DFT results

* Al1 In3 P4 (space group R3m): GGA-PBEsol harmonic mean of the directional hole effective masses 0.184 m_e
* As1 S6 Ta1 V2 (space group Cm): r²SCAN (remark: doubtful: it includes the strain energy of another functional's geometry) formation energy from the elements -0.82 eV per atom
* Si2CGe (space group I-42d), +1.5% biaxial strain in the (100) plane, other dimensions held: GFN1-xTB (tight binding) theoretical min. direct gap 0.946 eV
* Ge1 Si14 Sn1 (space group P-4m2): GGA-PBE atomic volume 21.4 Å³/atom